1. BaAuF6 [P-1]: DFT (r2SCAN) ⟨V_Bader⟩(Ba) 23.1 Å3, ⟨V_Bader⟩(Au) 13.1 Å3, ⟨V_Bader⟩(F) 13.5 Å3
2. tetragonal Sc-Mg-Ru-Ir compound Sc5Mg2RuIr2 [P4/mbm]: DFT (r2SCAN) ⟨V_Bader⟩(Sc) 12.5 Å3, ⟨V_Bader⟩(Mg) 16.5 Å3, ⟨V_Bader⟩(Ru) 34.3 Å3, ⟨V_Bader⟩(Ir) 36.0 Å3
3. orthorhombic Fe-Rh compound FeRh5 [Cmmm]: DFT (r2SCAN) ⟨V_Bader⟩(Fe) 9.9 Å3, ⟨V_Bader⟩(Rh) 14.3 Å3
4. tetragonal Ta-Rh-Pt compound Ta5RhPt4 [P4/mmm]: DFT (r2SCAN) ⟨V_Bader⟩(Ta) 13.5 Å3, ⟨V_Bader⟩(Rh) 17.0 Å3, ⟨V_Bader⟩(Pt) 18.9 Å3
5. orthorhombic SrNiNpS3 (strontium nickel neptunium sulfide) [Cmcm]: DFT (r2SCAN) ⟨V_Bader⟩(Sr) 18.6 Å3, ⟨V_Bader⟩(Ni) 13.1 Å3, ⟨V_Bader⟩(Np) 19.0 Å3, ⟨V_Bader⟩(S) 25.9 Å3
6. Hf5TiFe4 [P4/mmm]: DFT (r2SCAN) ⟨V_Bader⟩(Hf) 15.4 Å3, ⟨V_Bader⟩(Ti) 16.4 Å3, ⟨V_Bader⟩(Fe) 17.4 Å3
7. hexagonal CsC6 (cesium carbide) [P6_3/mmc]: DFT (r2SCAN) ⟨V_Bader⟩(Cs) 39.7 Å3, ⟨V_Bader⟩(C) 9.2 Å3
8. KIn5Te8 [C2/m]: r2SCAN+rVV10 ⟨V_Bader⟩(K) 24.4 Å3, ⟨V_Bader⟩(In) 21.5 Å3, ⟨V_Bader⟩(Te) 43.3 Å3
9. triclinic C6H16GeI2P2 [P-1]: r2SCAN+rVV10 ⟨V_Bader⟩(Ge) 25.6 Å3, ⟨V_Bader⟩(C) 12.1 Å3, ⟨V_Bader⟩(P) 11.5 Å3, ⟨V_Bader⟩(H) 6.5 Å3, ⟨V_Bader⟩(I) 49.5 Å3
10. tetragonal La-Y-Sc compound LaY2Sc2 [P4/mbm]: DFT (r2SCAN) ⟨V_Bader⟩(La) 32.0 Å3, ⟨V_Bader⟩(Y) 30.5 Å3, ⟨V_Bader⟩(Sc) 29.4 Å3
11. hexagonal Y-Zr-Cu-Ga compound YZrCu2Ga2 [P-6m2]: DFT (r2SCAN) ⟨V_Bader⟩(Y) 16.4 Å3, ⟨V_Bader⟩(Zr) 14.5 Å3, ⟨V_Bader⟩(Cu) 17.8 Å3, ⟨V_Bader⟩(Ga) 20.4 Å3
12. Y4Sc2C3S3 [C2/c]: DFT (r2SCAN) ⟨V_Bader⟩(Y) 14.0 Å3, ⟨V_Bader⟩(Sc) 10.5 Å3, ⟨V_Bader⟩(C) 20.1 Å3, ⟨V_Bader⟩(S) 26.1 Å3